Computed values

Q: What does r2SCAN+rVV10 give for triclinic cesium tin selenide CsSnSe3 in P-1, #2?
A: The minimum Se–Se interatomic distance is 2.40 Å, the minimum Sn–Se interatomic distance is 2.54 Å and the minimum Cs–Se interatomic distance is 3.63 Å.

Q: What does r²SCAN give for LiGdCl4 in I41/a?
A: The minimum Li–Cl interatomic distance is 2.38 Å and the minimum Gd–Cl interatomic distance is 2.76 Å.

Q: What does r²SCAN give for triclinic PrB2O4Cl in P-1, #2?
A: The minimum B–O interatomic distance is 1.32 Å, the minimum Pr–O interatomic distance is 2.40 Å and the minimum B–Cl interatomic distance is 2.84 Å.

Q: What does r2SCAN+rVV10 give for Mn2TiTe6 in C2/m?
A: The minimum Mn–Te interatomic distance is 2.71 Å and the minimum Ti–Te interatomic distance is 2.75 Å.